DFT results

Task: estimate the PBEsol result for LaFeGa5 (P4/mmm) (remark: not the ground state; doubtful).
Answer: density of states within about 0.2 eV of the Fermi energy 0.486 states/eV per atom, VRH shear modulus G 57.58 GPa, VRH-averaged elastic modulus E 142.2 GPa, second-order elastic constant C$_{11}$ 169.4 GPa, second-order elastic constant C$_{12}$ 43.37 GPa and second-order elastic constant C$_{13}$ 54.02 GPa

Task: estimate the PBEsol result for monoclinic AgIn$_{2}$NiBiSb (C2) (pressurized to 8 GPa) (remark: without LO-TO splitting).
Answer: highest-frequency Γ mode without LO–TO splitting 202 cm-1

Task: estimate the HSE06 result for K3Zn2F7 (I4/mmm) (+0.8% biaxial strain in the (100) plane).
Answer: theoretical E$_{g}$ 6.6 eV

Q: What does PET-MAD-S 1.6 (machine-learned potential) give for CdBe4S4Se (R3m)?
A: The VRH shear modulus G is 42.79 GPa, the VRH-averaged elastic modulus E is 108.8 GPa, the second-order elastic constant C$_{11}$ is 131.5 GPa, the second-order elastic constant C$_{12}$ is 46.58 GPa, the second-order elastic constant C$_{13}$ is 44.00 GPa and the second-order elastic constant C$_{33}$ is 190.2 GPa.

Task: estimate the PBEsol result for MgB2GeN4 (I-42m).
Answer: ΔH$_{f}$ -0.6 eV per atom

Task: estimate the MACE-MPA-0 (machine-learned potential) result for monoclinic Ba$_{3}$Mg$_{3}$Pd$_{3}$ZnCd$_{2}$ (Cm).
Answer: shear sound speed (polycrystalline) 1.699 km s⁻¹ and Debye temperature from elastic constants 184.7 K

Q: What does PBEsol+SOC give for orthorhombic InAl$_{3}$AsBi$_{3}$ (Amm2)?
A: The lowest optical phonon frequency at Γ (imaginary shown as negative) is 30.91 cm-1.

Task: estimate the PBEsol result for cubic Cu$_{3}$PSe$_{4}$ (P-43m).
Answer: density of states within about 0.2 eV of the Fermi energy 0.325 states/eV per atom, VRH shear modulus G 23.58 GPa, VRH-averaged elastic modulus E 63.90 GPa, second-order elastic constant C$_{11}$ 92.94 GPa, second-order elastic constant C$_{12}$ 63.60 GPa and second-order elastic constant C$_{44}$ 32.42 GPa

Task: estimate the r²SCAN result for Sc3BiAs4O16 (P2).
Answer: reciprocal of the direction-averaged inverse hole effective mass 1.367 mₑ, largest normal-mode wavenumber at the simulation cell's Brillouin-zone center 854.5 cm-1 and mixing enthalpy with respect to Pbcn BiAsO$_{4}$ and Pbcn ScAsO$_{4}$ 16.70 meV atom⁻¹

Task: estimate the AM05 result for orthorhombic HHgOF (Pnma).
Answer: ΔH$_{f}$ -1.1 eV per atom

Q: What does PET-OMAD-S (machine-learned potential) give for Li2GeMoN4 (I-4) (+1% biaxial strain in the (001) plane)?
A: The cell volume per atom is 12 Å³/atom.

Task: estimate the PBEsol result for orthorhombic GeSi$_{5}$C$_{2}$ (Pmm2).
Answer: lowest optical phonon frequency at Γ (imaginary shown as negative) 83.25 cm-1